First-principles data

tetragonal yttrium nickel borocarbide [I4/mmm], pressurized to 9 GPa
functional: DFT (PBE)
ΔV/V: -4.388 %

trigonal Al₂B₃GaN₆ [P3m1], pressurized to 6 GPa
functional: r2SCAN+rVV10
ΔV/V: -3.222 %

orthorhombic AlAuSeTe [Pmm2], pressurized to 6 GPa
functional: PBE+D3(BJ)
ΔV/V: -11.00 %

tetragonal GeHfO₈SiTi [I-4m2], pressurized to 20 GPa
functional: DFT (PBEsol)
ΔV/V: -8.278 %